the gas-phase dissociative electron attachment e⁻ + Si(OMe)3(dmae) → Si(OMe)3⁻ + dmae, dmae: 2-dimethylaminoethoxo; ωB97M-V//ωB97X-D3(BJ) (remark: not checked against measurements); thermochemical threshold energy at 0 K: 3.88 eV
bare (001) surface of monoclinic HfO2, surface Hf atom (bonded to 5 O, and to N of the adsorbate; 0.9 Å below the adsorbate-free surface's top heavy atom) beside intact adsorbed N2O, coverage 0.95 × 10¹⁴ cm⁻²; r2SCAN on r2SCAN+rVV10 geometries (remark: the surface is metastable, as it has a lower form); Bader charge of Hf (ground state): 2.56 e; Bader charge of Hf (with the core hole, counting its charge): 2.70 e